Computed values

With r²SCAN, we obtain for the Al–O complex (Al(Ga)–O(i)) in GaInO4Zn (space group P2/m, No. 10) (Ga and Zn ordered in rows, charge -2, C1 symmetry, further mode above the host's phonon bands: the 2nd highest of 4, largest on an O with 2 Ga and 1 Zn as neighbours) (remark: the structure may be metastable in r2SCAN) a wave number within the harmonic approximation of 769 cm-1.
Calculations on the band of the rock of CH3 bonded to Si (the 3rd highest in wavenumber of 3 such; one mode per cell) at the reacting site after the step O-H* + SiMe3(NMe2) → O-SiMe3* + HNMe2 on a-HfO2 (6.7 OH/nm²) (cell area 1.2 nm²) with r2SCAN+rVV10 (remark: such values missed their lab check in r2SCAN+rVV10; one small patch, and a learned potential made the glass; the product may have lower forms) yield a wave number (harmonic) of 664 cm-1 and a harmonic frequency with H replaced by D of 500 cm-1.
With r2SCAN+rVV10, we obtain for the band of the antisymmetric C-H stretch of CH3 bonded to O (4 modes per cell) at the reacting site after the step O-Hf(OMe)3* → O-HfH(OMe)2* + H2C=O (earlier: Hf(OMe)4 monomer binds at O-H and loses OMe as MeOH) on α-cristobalite SiO2(101) surface with 4.9 single silanol groups per nm² (cell area 1.6 nm²) (remark: such values missed their lab check in r2SCAN+rVV10; the product may have lower forms) a harmonic freq. (intensity-weighted avg.) of 3076 cm-1, an anharmonic vibrational frequency in the Morse approximation of 2945 cm-1 and a harmonic frequency with H replaced by D of 2282 cm-1.
With HSE06 at r2SCAN's lattice, we obtain for the N–W complex (N(O)–W(Hf)) in ordered Hf0.5Zr0.5O2 (space group Pc, No. 7) (polar orthorhombic phase, Hf and Zr in alternate (001) planes, charge +3, at a 3-fold site of O, C1 symmetry, local vibrational mode: the 2nd highest of 2) (remark: its lab check passed, but had no case like this; the structure may be metastable in r2SCAN; may lie within the host's longitudinal optical band) a wave number within the harmonic approximation of 887 cm-1.
Calculations on the Al–N complex (Al(In)–N(O)) in bixbyite In2O3 (charge +2, C1 symmetry, further mode above the host's phonon bands: the only one, largest on an O with 4 In as neighbours) with r²SCAN yield a wave number within the harmonic approximation of 647 cm-1.
Calculations on the band of the O-H stretch of hydrogen-bonded OH bonded to two Zr (2 modes per cell) at the reacting site before the step O-H* + HfCl4 → O-HfCl3* + HCl on hydroxylated monoclinic ZrO2(001), with 7.5 bridging OH per nm² (1.1 nm² cell) with rev-vdW-DF2 (remark: such values missed their lab check in r2SCAN+rVV10) yield a harmonic freq. (intensity-weighted avg.) of 3395 cm-1.
With RPBE at r2SCAN's lattice, we obtain for the S–F complex (S(N)–F(i)) in wurtzite GaN (charge 0, Cs symmetry, local vibrational mode: the 3rd highest of 7, mostly of atoms other than the defect's F, in a phonon gap) (remark: its lab check passed, but had no case like this) a wave number within the harmonic approximation of 511 cm-1.
With RPBE at r2SCAN's lattice, we obtain for the Cl–N complex (Cl(Se)–N(Se)) in zinc-blende SeZn (space group F-43m, No. 216) (charge 0, Cs symmetry, local vibrational mode: the highest of 4, mainly a stretch of Zn-N) a harmonic vibrational frequency (64-site supercell, single k-point) of 577 cm-1.